formula, space group, system, theory, work function [eV]
hexagonal diiron silicide (Fe2Si), No. 189, "(11-20) face, Fe termination above 3 Si", r2SCAN meta-GGA, 4.64
(11-20)-oriented hexagonal Y6NiIn2 surface, No. 189, Y termination above 2 Y, r2SCAN meta-GGA, 3.15